Compound  System  Theory  Remark  Quadrupole coupling C_Q of ¹⁷O [MHz]  Field-gradient asymmetry η
a-InGaZnO4  O atom (bonded to 3 In and 1 Zn; 3.34 Å from the defect) at an O vacancy (charge 0; the missing O was bonded to 1 In, 1 Ga and 1 Zn; nearest metals Ga at 1.7 Å, Zn at 1.8 Å, In at 2.4 Å, Zn at 3.2 Å and In at 3.4 Å)  r2SCAN  such values missed their lab check; a learned potential made the glass  4.77  0.47